HSE06 predicts that CLi4Mg2S2 in P-3m1 has a calculated energy gap of 1.86 eV.